[GGA-PBEsol] ScHfZr2 (P4/mmm, No. 123): elastic constant C13 = 70.69 GPa, elastic constant C33 = 124.7 GPa, elastic constant C44 = 53.88 GPa, isotropically averaged Drude plasma energy = 5.036 eV, Drude plasma frequency for light polarized in the basal plane = 5.135 eV, ħω_p,c = 4.832 eV
[BEEF-vdW] FrKI2 (R-3m, No. 166): elastic constant C13 = 7.50 GPa, elastic constant C33 = 14.29 GPa, elastic constant C44 = 7.55 GPa, ν_VRH = 0.281, longitudinal sound velocity v_l (polycrystalline) = 2.033 km/s, shear sound speed (polycrystalline) = 1.122 km/s
[PBEsol+D3(BJ)] RbClF (I4/mmm, No. 139): elastic constant C13 = 11.79 GPa, elastic constant C33 = 85.06 GPa, elastic constant C44 = 5.91 GPa, ν_VRH = 0.314, longitudinal sound velocity v_l (polycrystalline) = 3.732 km/s, shear sound speed (polycrystalline) = 1.944 km/s
[GGA-PBEsol] Y2ZnCo3 (R-3m): elastic constant C13 = 85.39 GPa, elastic constant C33 = 127.9 GPa, elastic constant C44 = 35.39 GPa, largest single-site spin moment (m_max) = 0.658 Bohr magnetons, ν_VRH = 0.362, longitudinal sound velocity v_l (polycrystalline) = 4.564 km/s
[GGA-PBEsol] SrPtAl2 (R3m, No. 160): elastic constant C13 = 27.46 GPa, elastic constant C33 = 84.66 GPa, elastic constant C44 = 24.08 GPa, isotropically averaged Drude plasma energy = 4.572 eV, Drude plasma frequency for light polarized in the basal plane = 4.882 eV, ħω_p,c = 3.880 eV
[HSE] HfNbC2 (R3m): elastic constant C13 = 131.6 GPa, elastic constant C33 = 638.3 GPa, elastic constant C44 = 67.02 GPa, ν_VRH = 0.297, longitudinal sound velocity v_l (polycrystalline) = 6.547 km/s, shear sound speed (polycrystalline) = 3.520 km/s
[GGA-PBEsol] MgZn2Se3 (P3m1, No. 156): elastic constant C13 = 37.51 GPa, elastic constant C33 = 104.7 GPa, elastic constant C44 = 17.52 GPa, ν_VRH = 0.334, longitudinal sound velocity v_l (polycrystalline) = 4.377 km/s, shear sound speed (polycrystalline) = 2.187 km/s
[DFT-LDA] Li3TaS3Te (R3m, No. 160): elastic constant C13 = 8.84 GPa, elastic constant C33 = 12.34 GPa, elastic constant C44 = 9.48 GPa, ν_VRH = 0.305, longitudinal sound velocity v_l (polycrystalline) = 2.301 km/s, shear sound speed (polycrystalline) = 1.219 km/s